First-principles data

Compound  Space group  Case  Theory  Remark  Result
zinc-blende ZnSe  F-43m  Cl on Se's site next to In on Zn's site, charge 0, atom: Se with 3 Zn at 2.43 to 2.45 Å and 1 In at 2.72 Å, 2.7 Å from the defect  PBEsol ΔSCF on r²SCAN geometries  such values missed their lab check, which had only other elements  core-level Se 3d binding-energy shift (relative to the perfect crystal) -0.24 eV
adsorbate-free Mo(110)  -  band of the antisymmetric deformation of CH3 bonded to Mo and Si (mixed with the umbrella of CH3 bonded to Mo and Si; the lower in wavenumber of 2 such; one mode per cell) at the reacting site before the step Cl* + SiMe3* → SiMe3Cl (earlier: SiMe3Cl dissociates at its bond to Cl), 1.1 nm² cell  r²SCAN+rVV10  such values missed their lab check in r2SCAN+rVV10  harmonic wavenumber 1305 cm-1; harmonic wavenumber with D in place of H 942 cm-1
BN  F-43m  (C_N + Mg_B) complex, charge -1, spin 1/2, about C3v symmetry, nucleus: C with 3 B at 1.54 Å and 1 Mg at 1.88 Å, part of the defect and with the most spin  HSE06 hybrid DFT  -  isotropic ¹³C hyperfine coupling a 76.0 MHz; axial ¹³C hyperfine coupling b (A∥ = a + 2b) 71.1 MHz; net spin on the atom (in its Voronoi cell) 0.639 electrons; net s spin on the atom (in its PAW sphere) 0.024 electrons; net p spin on the atom (in its PAW sphere) 0.397 electrons
oxygen vacancy (V_O) in the vicinity of the HfO2/GaAs(110) interface  -  0.0 Å into the GaAs from interface 1, the upper (110) face of GaAs against HfO2, at a site bonded to 1 Ga + 1 Hf  HSE06 hybrid DFT  one site in one model; this method missed its lab check  effective correlation energy U (charge +1) -0.17 eV; effective correlation energy U (charge 0) 1.37 eV; effective correlation energy U (charge -1) -0.01 eV
rhombohedral Bi2Se3  -  Si_Bi, with the pure elements as reservoirs  r²SCAN+rVV10 with HSE06 band edges  not checked against measurements  formation energy with Fermi level in mid gap 0.65 eV; most stable charge with Fermi level in mid gap 1 e
ordered Hf0.5Zr0.5O2  Pc  (La_Zr + W_Hf) complex, polar orthorhombic phase, Hf and Zr in alternate (001) planes, charge -1, spin 1, about C1 symmetry, nucleus: W with 7 O at 1.93 to 2.26 Å, part of the defect and with the most spin  HSE06 hybrid DFT  transition-metal guests' couplings missed their lab check; much of the isotropic part may be the PAW potential's error; the PAW potential made test molecules' isotropic parts too large; the orbital term is left out, and may be large; the isotropic part lacks core polarization; in a test radical the isotropic part was over 25% off the all-electron value  principal ¹⁸³W hyperfine value (smallest in size) -160 MHz; principal ¹⁸³W hyperfine value (middle in size) -185 MHz; principal ¹⁸³W hyperfine value (largest in size) -192 MHz
BeSe  F-43m  (110) surface, 18.3 Å slab, relaxed in the 1×1 cell, cut between atomic planes 1.83 Å apart, with Be and Se outermost on both sides  r2SCAN meta-GGA  may be a surface state  depth of the highest filled level below the vacuum level 6.22 eV
Ti2CN  I41/amd  V_Ti-mediated Bi_Ti diffusion, an ordered alloy  RPBE on r²SCAN geometries  the same calculation in r2SCAN missed its lab check; diffusion in real samples may be far faster  activation energy of diffusion with equilibrium vacancies (against bulk Ti) 8.76 eV
Ru(cyclo[CCHCHCHCHCH]) adsorbed on Ru/Si-terminated CsCl-type RuSi(110) precovered with 14.4 Si per nm²  -  0.97 nm² cell  optB88-vdW//rev-vdW-DF2  the same calculation in rev-vdW-DF2 missed its lab check on clean surfaces; the surface itself rearranges  formation energy (against Ru(s), CH4(g) and H2(g)) 5.81 eV
amorphous oxide with a metal composition of In:Ga:Zn = 2:3:1  -  In atom (with a share of the trapped electrons; neighbours O at 2.10, 2.12 and 2.15 Å; nearest metal In at 2.72 Å; 2.02 Å from the defect) at an O vacancy (charge 0; the missing O was bonded to 3 In; nearest metals In at 1.8 Å, In at 2.0 Å, In at 2.5 Å, Zn at 3.4 Å and Ga at 3.5 Å)  r2SCAN meta-GGA  a learned potential made the glass  gain of s electrons in the atom's sphere (relative to the same atom without the defect) 0.16
2H-AlN  -  (Zr_Al + N_i) complex, charge +1, spin 1/2, about C1 symmetry, nucleus: Zr with 6 N at 2.03 to 2.66 Å, part of the defect, 2.06 Å from the atom with the most spin  DD-PBE0 on HSE06 geometries  the isotropic part lacks core polarization  axial ⁹¹Zr hyperfine coupling b (A∥ = a + 2b) -2.43 MHz
GaAlSb2  P-4m2  P on Ga's site, an ordered alloy  r²SCAN+rVV10  -  Bader charge of the P atom (defect charge +2) -0.53 e; Bader charge of the P atom (defect charge +1) -0.42 e; Bader charge of the P atom (defect charge 0) -0.33 e